First-principles data

compound	symmetry	case	experimental value	functional	result
ordered TaNi₂Al₁.₅Ga₁.₅	#139	-	-	MACE-MPA-0 (machine-learned potential)	wavenumber of the lowest-lying optical phonon at the Brillouin zone centre (negative if imaginary) 84.64 cm^-1
wurtzite MgSe	P63mc	+2.4% biaxial strain in the (10-10) plane	unstrained MgSe (zincblende, F-43m): band gap = 4.0 eV	MS2	computed band-gap energy 3.19 eV
Sr2ZnCdO2Se2	Cm	on the lattice of Sr2ZnCdO2Te2	-	GGA-PBEsol	computed minimum vertical band gap 1.397 eV
K₂Li₄LaAcAs₄	#12	-	-	GGA-PBEsol	hole effective mass (harmonic mean over directions) 0.347 m0; arithmetic mean of the Voigt and Reuss shear moduli 25.73 GPa; VRH-averaged elastic modulus E 60.26 GPa; maximum phonon frequency at Γ (simulation cell) 388.2 cm^-1; energy relative to the composition-weighted average of KLi₂AcAs₂ and KLi₂LaAs₂ in their P3̄m1 forms 3.185 meV/atom; Poisson's ratio (Voigt–Reuss–Hill average) 0.171
ordered Hf₀.₅Ti₁.₅SnC₃	#156	-	-	r²SCAN	computed minimum vertical band gap 1.379 eV
Lu₂HfO₅	#15	-	-	r²SCAN	computed band-gap energy 5.07 eV
Ti5WZn2	I4/mmm	-	-	r2SCAN+SOC	electronic density of states near the Fermi level (within about 0.2 eV) 1.254 states/eV per atom
MgCaTe₂	#123	-	-	HISS	average electron effective mass 0.22 m0